bare Ta(110), C atom (bonded to H and 2 O, and to Ta of the surface) of intact adsorbed HCOOH, coverage 0.81 per nm² by r²SCAN+rVV10 → C-H bond distance 1.09 Å, shortest C–O bond length 1.41 Å, d_max(C–O) 1.48 Å, C–Ta(surf) bond length 2.23 Å, height above the topmost non-hydrogen atom of the adsorbate-free surface 1.9 Å
rutile GeO2 (P42/mnm), vacancy of Ge, net spin 2 μB at charge 0 and 1 μB at charge -1 by HISS + one-dimensional multiphonon theory with HSE06 coupling (remark: the same atoms are lower as another defect; such values missed their lab check badly, and real capture can be far faster) → σn (direct multiphonon, 300 K, q = 0) 2.7e-20 cm²
Si-doped GaP (F-43m, 3.9×10²⁰ cm⁻³, 1.56% of P sites substituted), periodic array of neutral dopants, at the undoped r2SCAN lattice, no spin-orbit coupling by TASK on r²SCAN geometries (remark: not checked against measurements) → Ec(L) − E_CBM in the undoped host 0.232 eV, conduction valley shift (EL − Ec)_doped − (EL − Ec)_undoped 0.005 eV, energy of the Γ valley above the CBM (undoped) 0.797 eV, change from undoped to doped in the band-edge-referenced energy of the conduction valley at k = 0 -0.011 eV
reaction Cu(hfac)(vtms)* → Cu(CF3C(O)CC(CF3)O)(vtms)* + H* on Al/Cu-terminated θ-CuAl2(101), hfac: hexafluoroacetylacetonate, vtms: vinyltrimethylsilane, SiC5H12 by RPBE//rev-vdW-DF2 (remark: this method puts whole depositions too far uphill; a bond is so stretched that an adsorbate may be little more than its pieces) → ΔEr (each adsorbed species calculated separately) 0.47 eV
polar orthorhombic HfO2 (Pca21), Zr_Hf-Sc_Hf pair, charge 0, spin 1/2, about C1 symmetry, nucleus: O with 1 Sc at 2.16 Å and 2 Hf at 2.24 to 2.25 Å, with the most spin by DD-PBE0 on HSE06 geometries (remark: the electron may be partly the host's own) → ¹⁷O Fermi contact term -43.9 MHz, ¹⁷O dipolar hyperfine coupling T (A∥ = a_iso + 2T) -120 MHz, ¹⁷O quadrupole coupling constant -13.7 MHz, atomic spin population (Voronoi partitioning) 0.801 electrons
rutile TiO2 (P42/mnm), V_O-Al_Ti pair, charge +1, atom: Ti with 5 O at 1.77 to 1.97 Å, 2.2 Å from the defect by r²SCAN ΔSCF (remark: such values missed their lab check, which had only other elements) → ΔEB(Ti 2p) relative to the perfect crystal -0.26 eV, initial-state Ti 2p binding-energy shift with respect to the pristine crystal -0.38 eV, screening contribution to the Ti 2p binding-energy shift with respect to the pristine crystal 0.12 eV
amorphous SiO2 with 1.4 free OH per nm², etch step (*O)2Si(OH)2 + H2O(g) + H2O(g) → (*O)Si(OH)3 + *OH + H2O(g) (H2O breaking the Si-O back bond, with a second H2O as the proton's relay; once the site has reacted with 1 H2O), at the Si that starts bonded to O at 1.61, O at 1.63, O at 1.63 and O at 1.64 Å, whose 1.61 Å bond breaks, 1.45 nm² cell by r²SCAN+rVV10 (remark: not checked against measurements; a better way to the gas may need less; one patch of a glass that a learned potential made; one site of one small amorphous model; the surface is metastable, as it has a lower form) → desorption energy of the gas-phase product 0.45 eV
one Na atom on an otherwise adsorbate-free monoclinic ZrO2(-111) slab by rev-vdW-DF2 (remark: the same calculation in r2SCAN+rVV10 missed its lab check on metal adatoms) → adsorption energy relative to the free atom (negative = bound) -0.888 eV
a-In–Ga–Zn–O with cation ratio In:Ga:Zn = 2:1:3, O atom (bonded to 2 In and 1 Zn; 3.10 Å from the defect) at an O vacancy (charge 0; the missing O was bonded to 1 In and 2 Zn; nearest metals Zn at 1.2 Å, In at 1.8 Å, Zn at 2.5 Å, Zn at 3.3 Å and Zn at 3.3 Å) by r²SCAN (remark: such values missed their lab check; a learned potential made the glass) → oxygen-17 quadrupolar coupling C_Q 5.21 MHz, η (EFG) 0.21
Ge(100)-(2×1) with OH-Ge-Ge-H dimers, all oriented the same way along the row, reaction O-H* + Zr(NMe2)4 → O-Zr(NMe2)3* + HNMe2 (first ligand exchange), 1.28 nm² cell by r²SCAN+rVV10 → Zr–O distance for the bond formed in the reaction, in the product 2.00 Å
third TS in the aqueous-phase acid hydrolysis of the Si-N bond of SiF3-NHBH2 (a cluster model of SiBN) with H3O⁺, 3 further explicit waters, etchant at 1 mol/L, associative path; at this point: H transfer by ωB97M-V/SMD//B3LYP-D4 → Wiberg bond order between the central Si and the leaving N 0.55, intrinsic atomic orbital partial charge on the central silicon atom 1.96 e, leaving N atom charge (IAO) -0.93 e
fluorinated bixbyite In2O3(111) with 3.4 F/nm², ligand transfer F* + Hacac → acac* + HF, which hands acac to a top In atom (originally bonded to 3 O and 3 F), 1.78 nm² cell by HSE06-D3(BJ)//r²SCAN+rVV10 (remark: not checked against measurements; the reagent may bind far more strongly at the surface's O) → ΔE_ads before reaction (negative if bound) -0.88 eV
amorphous In-Ga oxide (In:Ga = 1:5), O atom (bonded to 3 Ga; 2.71 Å from the defect) at an O vacancy holding one H (charge +1; as H on metal; the missing O was bonded to 1 In and 2 Ga; nearest metals Ga at 1.6 Å, Ga at 2.0 Å, In at 2.5 Å, Ga at 3.3 Å and Ga at 3.6 Å) by LAK on r²SCAN geometries (remark: such values missed their lab check; a learned potential made the glass) → oxygen-17 quadrupolar coupling C_Q 4.16 MHz
AlN(0001), with three F for every four top Al atoms, surface Al atom (bonded to 3 N; 2.0 Å below the adsorbate-free surface's top heavy atom) beside intact adsorbed acetylacetone (enol), coverage 1.00 per nm² by r²SCAN ΔSCF on r²SCAN+rVV10 geometries (remark: its lab check passed, but had no case like this; the slab has an unscreened polarization field; the slab's own field lowers the top's lines by roughly 0.55 eV against the substrate's; its calibration, in a metal, may not carry over; a bond of the surface opens) → binding energy Eb of the aluminum 2p3/2 level with respect to the vacuum level of the surface without adsorbates (calibrated to one measured line) 80.73 eV
(001)-oriented monoclinic HfO2 on amorphous SiO2, Hf atom (bonded to 1 H at 1.99 Å and 7 O at 2.07 to 2.39 Å; bonded to the added H; 4.2 Å into the monoclinic HfO2 from the interface) at interstitial H (charge -1; 4.5 Å into the monoclinic HfO2 from the interface) in a stack by PBEsol ΔSCF on HSE06 geometries (remark: atoms' shifts narrowly missed their lab check; one small model of the interface; the frozen core made Hf's shifts 21% too large in test molecules) → Hf 4f XPS peak shift on the binding-energy scale, measured from the mean position inside the defect-free monoclinic-phase HfO2 -0.44 eV, initial-state binding-energy shift ΔE_init of Hf 4f w.r.t. the interior average of pristine monoclinic-phase HfO2 -0.33 eV, final-state term of ΔEB(Hf 4f) relative to the mean EB inside defect-free monoclinic HfO2 -0.11 eV
CH2 adsorbed on Rh(111) precovered with 9.9 CO per nm², 1.01 nm² cell by rev-vdW-DF2 (remark: this method missed its lab check on clean surfaces) → E_f (vs. CH4(g), H2(g)) 1.11 eV, weakening of adsorption relative to the clean surface (positive if weaker) 0.45 eV
intermediate in the aqueous cleavage of the Si-Si bond of SiH2(SiH3)-SiH3 (a cluster model of silicon) by F⁻, no further explicit waters, etchant at 1 mol/L, associative path; at this point: adduct by B3LYP-D4/C-PCM → distance between the central Si and the leaving Si 2.507 Å, internuclear separation R(Si–F) of the new bond 1.796 Å, angle θ between the newly formed bond and the bond to the leaving group (LG) 177 °
luzonite Ga0.75Al0.25As, point defect Be_Ga, an ordered alloy by r²SCAN → QTAIM charge of the Be atom with the defect in the -1 charge state 1.58 e
4H-SiC (P63mc), As on Si's site next to interstitial N, 4H polytype, charge 0, C1 symmetry, local vibrational mode: the highest of 2, an asymmetric C-N-Si stretch by HSE06 at r²SCAN's lattice → harmonic wavenumber 1350 1/cm
dissociation of adsorbed CH3C(CH)O into adsorbed CH2C(CH)O and H on the Al/Ru-terminated RuAl(110) surface by RPBE//rev-vdW-DF2 → transition-state energy relative to the adsorbed reactant 0.77 eV
adsorbate-free Pd (111) facet, surface Pd atom (bonded to 9 Pd, and to 2 C of the adsorbate; 0.1 Å above the adsorbate-free surface's top heavy atom) beside intact adsorbed acetylacetone (enol), coverage 0.95 per nm² by r²SCAN+rVV10 → length of the shortest palladium–palladium bond 2.74 Å, max. Pd-Pd bond distance 2.87 Å, r(Pd_surf–C_ads) 2.23 Å
reaction of [In(C2H4NO2)2(H2O)2]⁺ with C2H4NO2⁻ in water yielding dissolved [In(C2H4NO2)3] plus 2 H2O, ligand, in any protonation state: glycinate by PBE0-D3(BJ)/SMD//B3LYP-D4 with no outer waters (remark: the same calculation in ωB97M-V/SMD missed its lab check; the method's mean absolute error on like measurements is 10.0 log units) → binding constant expressed as log10 K at 25 °C 15.5
amorphous In-Ga-Zn oxide (In:Ga:Zn = 1:4:1), O atom (neighbours Ga at 1.83 Å (which has 4 O), Ga at 1.97 Å (5 O), In at 2.16 Å (5 O); 3.82 Å from the defect) at an O vacancy (charge 0; the missing O was bonded to 1 Ga and 2 Zn; nearest metals Zn at 1.5 Å, Ga at 1.7 Å, Zn at 1.9 Å, Ga at 3.2 Å and In at 3.6 Å), 1 eV broadening, energy scale calibrated to ZnO's measured peak by r²SCAN with a full core hole (remark: not checked against measurements; a learned potential made the glass; includes a lasting rearrangement of the glass) → O K-edge XAS peak cross-section (1st of 3 peaks) 1.11 Mb, O K-edge XAS intensity at the top of peak 2 of 3 (as a cross section) 1.04 Mb, σ_peak (O K-edge XAS, peak 3 of 3) 0.74 Mb
TiN (Fm-3m), ordered alloy with Ir substituting for 1 of 8 Ti atoms, neutral Ti7IrN8 cell of symmetry Fm-3m, in tension along [100], other stresses relaxed by PBEsol → true stress in tension at 15% strain 22.1 GPa, true stress in tension at 17.5% strain 24.5 GPa, true stress in tension at 20% strain 25.8 GPa, true stress in tension at 22.5% strain 26.1 GPa, true stress in tension at 25% strain 25.9 GPa, true stress in tension at 27.5% strain 25.2 GPa